Formula & Space group & Functional & Result \\
\hline
Al₂BiP & I4̄2d, no. 122 & r2SCAN+rVV10 & energy offset between the first and second valence bands 0.11 eV \\
Sr₄P₂BrCl & P2/m, no. 10 & r2SCAN+rVV10 & computed smallest direct band-gap energy Eg,dir 1.70 eV \\